First-principles data

Q: What does PBEsol give for ordered YSc0.5In0.5N2 [Cm, no. 8] (-2% biaxial strain in the (001) plane) (remark: without LO-TO splitting)?
A: The highest zone-center phonon frequency is 601 cm-1.